Task: estimate the r2SCAN ΔSCF on r2SCAN+rVV10 geometries result for a surface Ti atom (bonded to 5 N, and to O of the adsorbate; 0.1 Å above the adsorbate-free surface's top heavy atom; one of 2 alike) beside intact adsorbed MoO2Cl2 on bare TiN(100) surface (coverage = 0.86/nm2) (remark: its lab check passed, but had no case like this; its calibration, in a metal, may not carry over).
Answer: Fermi-referenced Ti 2p3/2 XPS binding energy calibrated to a single measured peak 455.17 eV